Simulation summary

chromium(III) telluride (Cr₂Te₃) in R3̄, rhombohedral
functional: DFT (PBEsol)
remark: doubtful: it includes the strain energy of another functional's geometry
formation energy: -0.13 eV per atom

silver indium tungstate (AgInW₂O₈) in I4̄, tetragonal
functional: r2SCAN meta-GGA
remark: doubtful: it includes the strain energy of another functional's geometry
formation energy: -1.89 eV per atom

GeSi4C in P3m1
functional: DFT (PBEsol)
formation energy: 0.35 eV per atom

BaSrPtO4 in I4mm
functional: LAK
remark: doubtful: it includes the strain energy of another functional's geometry
formation energy: -2.10 eV per atom